First-principles data

PBEsol predicts that Ca3La2Co6 (R-3m, rhombohedral) has a heat of formation of 0.0 eV/atom.